harmonic transition-state theory on optB88-vdW//rev-vdW-DF2 gives the reaction Zn(Me-amd)(C2H5)* → Zn(Me-amd)* + C2H5* on Cu(111) (Me-amd: N,N'-dimethylacetamidinate) (remark: the same calculation in rev-vdW-DF2 missed its lab check on barriers; only an estimate, as no saddle converged; a reactant or product has no intact minimum) a log10 of the backward rate constant in site⁻¹ s⁻¹ at 300 °C and unit coverages of 9.6.

harmonic transition-state theory on rev-vdW-DF2 predicts that the reaction between surface-bound MoCl2 and one hydrogen adatom that leaves MoCl and HCl adsorbed on the Si-terminated (10-11) face of hexagonal MoSi2 (remark: this method missed its lab check on barriers; the saddle is only one stage's, and another may be higher; the path may not begin at the reactant's pose; DFT didn't follow the whole path) has a log10 of the backward rate constant in site⁻¹ s⁻¹ at 300 °C and unit coverages of 11.3.

harmonic transition-state theory on RPBE//rev-vdW-DF2 gives on Ru(10-11), the step Ru(cyclo-C(CHCH3)CHCHCHCHCH)(CH2CHCHCH2)(a) → Ru(CH2CHCHCH2)(a) + cyclo-C(CHCH3)CHCHCHCHCH(a) (remark: no saddle, and the path may rise further) a log10 of the backward rate constant in site⁻¹ s⁻¹ at 300 °C and unit coverages of 6.8.

harmonic transition-state theory on optB88-vdW//rev-vdW-DF2 predicts that the elementary step Ti(N(CH3)2)2Cl2* + Al(CH3)2* → Ti(N(CH3)2)2Cl* + Al(CH3)2Cl* over the Al-terminated (110) surface of Al3Ti (remark: the same calculation in rev-vdW-DF2 missed its lab check on barriers; an adsorbate has partly split; further bonds break past the saddle) has a log10 of the backward rate constant in site⁻¹ s⁻¹ at 300 °C and unit coverages of 6.9.

harmonic transition-state theory on RPBE//rev-vdW-DF2 gives the reaction HI* → H* + I* on Rh(111) precovered with 6.0 I per nm² (1.01 nm² cell) (remark: the saddle is mainly another motion than the bond's breaking) a log10 of the backward rate constant in site⁻¹ s⁻¹ at 300 °C and unit coverages of 4.2.

harmonic transition-state theory on r²SCAN+rVV10//rev-vdW-DF2 gives CH3C(N)NC* dissociation into CH3CN* and CN* on the Al/Co-terminated CoAl(110) surface (remark: the same calculation in rev-vdW-DF2 missed its lab check on barriers; the slab's lower magnetic state isn't used) a log10 of the backward rate constant in site⁻¹ s⁻¹ at 300 °C and unit coverages of -0.1.

harmonic transition-state theory on r²SCAN+rVV10//rev-vdW-DF2 predicts that the formation of MoO(NH2)* and H* from Mo(NH2)(OH)* on the Mo/N-terminated β-Mo2N(001) slab (remark: the same calculation in rev-vdW-DF2 missed its lab check on barriers) has a log10 of the backward rate constant in site⁻¹ s⁻¹ at 300 °C and unit coverages of -1.1.

harmonic transition-state theory on RPBE//rev-vdW-DF2 predicts that the surface reaction SiF2I2* → SiF2I* + I* on the Si-terminated IrSi(011) surface (axes b < a < c) has a log10 of the backward rate constant in site⁻¹ s⁻¹ at 300 °C and unit coverages of -4.2 and a log10 of the reactive sticking coefficient at 300 °C of -9.3.

harmonic transition-state theory on RPBE//rev-vdW-DF2 predicts that the reaction SiBrI2* → SiBrI* + I* on Si/Ti-terminated C54-TiSi2(131) (axes a < b < c) (remark: a bond is so stretched that an adsorbate may be little more than its pieces) has a log10 of the backward rate constant in site⁻¹ s⁻¹ at 300 °C and unit coverages of 2.2.

harmonic transition-state theory on rev-vdW-DF2 predicts that the reaction between the adsorbates Ti(N(CH3)2)2Cl2 and AlI2 that leaves Ti(N(CH3)2)2Cl and AlClI2 bound to the aluminum-terminated (110) face of gamma-TiAl (remark: this method missed its lab check on barriers) has a log10 of the backward rate constant in site⁻¹ s⁻¹ at 300 °C and unit coverages of 9.3.

harmonic transition-state theory on optB88-vdW//rev-vdW-DF2 predicts that PtCl2(CO)2* + H* → PtCl(CO)2* + HCl* on the Si-terminated PtSi(011) surface (b < a < c) (remark: the same calculation in rev-vdW-DF2 missed its lab check on barriers; a bond is so stretched that an adsorbate may be little more than its pieces; further bonds break past the saddle) has a log10 of the backward rate constant in site⁻¹ s⁻¹ at 300 °C and unit coverages of 10.9.

harmonic transition-state theory on r²SCAN+rVV10//rev-vdW-DF2 gives Ni(CH3C(O)CHC(CH2)O)(acac) dissociation to Ni(acac) + CH3C(O)CHC(CH2)O (all species adsorbed on Ni(111)) (acac: acetylacetonate) (remark: the same calculation in rev-vdW-DF2 missed its lab check on barriers) a log10 of the backward rate constant in site⁻¹ s⁻¹ at 300 °C and unit coverages of 9.3.

harmonic transition-state theory on optB88-vdW//rev-vdW-DF2 gives Al(CH3)3Cl(ads) → Al(CH3)2Cl(ads) + CH3(ads) on W(110) (remark: the same calculation in rev-vdW-DF2 missed its lab check on barriers; the barrier may be far too high, as the path may not begin at the reactant's lowest pose; the path may not begin at the reactant's pose) a log10 of the backward rate constant in site⁻¹ s⁻¹ at 300 °C and unit coverages of -0.9.

harmonic transition-state theory on rev-vdW-DF2 predicts that the reaction SiBrCl3* → SiBrCl2* + Cl* on Sc/Si-terminated ScSi(010) (axes c < a < b) (remark: this method missed its lab check on barriers; the program warned about an electronic state; it probably has a faster way to split; no saddle, as the path falls straight to the products; a reactant or product has no intact minimum) has a log10 of the backward rate constant in site⁻¹ s⁻¹ at 300 °C and unit coverages of -21.7.

harmonic transition-state theory on optB88-vdW//rev-vdW-DF2 gives the reaction Mo(C6H6)2* → Mo(cyclo[CCHCHCHCHCH])(C6H6)* + H* on Mo(110) precovered with 11.4 O per nm² (1.75 nm² cell) (remark: the same calculation in rev-vdW-DF2 missed its lab check on clean surfaces' barriers; the layer rearranges into a higher form than its reference, and a lower one may exist; the layer has a lower arrangement that the search missed; the barrier may be too high, as the path starts above the reactants' lowest state) a log10 of the backward rate constant in site⁻¹ s⁻¹ at 300 °C and unit coverages of -7.7.

harmonic transition-state theory on r²SCAN+rVV10//rev-vdW-DF2 predicts that CCCC(ads) → 2 C2(ads) on Al3Ta(110) with Al termination (remark: the same calculation in rev-vdW-DF2 missed its lab check on barriers; a lower minimum than the products' lies just after the saddle) has a log10 of the backward rate constant in site⁻¹ s⁻¹ at 300 °C and unit coverages of 9.4.